Computed values

1. 4H-SiC [P63mc], Ga on Si's site next to Si on C's site, 4H polytype, charge 0, spin 1/2, on the hexagonal site of Si and the quasi-cubic site of C, about Cs symmetry, nucleus: C with 3 Si at 1.85 to 1.86 Å and 1 Ga at 1.95 Å, 3.28 Å from the atom with the most spin: hybrid DFT (HSE06) isotropic ¹³C hyperfine coupling a 6.12 MHz, axial ¹³C hyperfine coupling b (A∥ = a + 2b) 4.63 MHz, net spin on the atom (in its Voronoi cell) 0.041 electrons, net s spin on the atom (in its PAW sphere) 0.002 electrons, net p spin on the atom (in its PAW sphere) 0.022 electrons